Calculated properties

Compound & Space group & System & Functional & Remark & Result & lab value \\
\hline
WTe$_{2}$ & Pmn2$_{1}$ & - & DFT-PBE & doubtful: it includes the strain energy of another functional's geometry & formation energy from the elements -0.08 eV/atom & formation enthalpy = -38 kJ/mol (single crystal, 298.15 K, fluorine combustion calorimetry) \\
TiVSi4 & P2/c & (001) surface, 8.1 Å film & rev-vdW-DF2 & - & work function Φ 4.46 eV & - \\
Al$_{4}$YLa$_{3}$O$_{12}$ & Im$\bar{3}$m & - & r²SCAN+D3(BJ)-ATM & - & volume 10.6 Å³ per atom & - \\
Be$_{2}$HgCdS$_{4}$ & P3m1 & - & PET-OMat-S+D3(BJ) (machine-learned potential) & - & volume 19.2 Å³ per atom & - \\
W$_{3}$V & Cmmm & - & PET-MAD-S 1.6 (machine-learned potential) & - & volume 15.4 Å³ per atom & - \\
NbTaLi$_{2}$O$_{6}$ & R3 & neutral vacant Li site (site 1 of 2), 40 atoms/cell & DFT-PBE & - & mean outward NN displacement Δr around the defect 0.088 Å; largest displacement magnitude among host-lattice atoms 0.212 Å & - \\
MgY2Ge2 & P4/mbm & - & DFT-PBEsol & - & formation energy from the elements -0.85 eV/atom & - \\
ZrSnGeSiO8 & Imm2 & - & MACE-MPA-0 (machine-learned potential) & - & formation energy from the elements -2.34 eV/atom & - \\
RuCoAl & I4mm & - & DFT-PBE & - & net magnetic moment μ 0.71 μB/atom & - \\
ZnMnOS & P3m1 & (11$\bar{2}$0) surface plane, 3.6 Å thick film & DFT-PBE & - & net magnetic moment μ 1.25 μB/atom & - \\
MnFeGe4 & I422 & - & DFT-PBE & - & volume 14.6 Å³ per atom & - \\
InAgI$_{4}$ & P2/m & atomically thin sheet, 2 layers thick & PBE+D3(BJ) & - & mean NN distance 2.939 Å; vertical distance between the top and bottom atoms 10.26 Å; mean interlayer spacing ⟨d⟩ 6.744 Å & - \\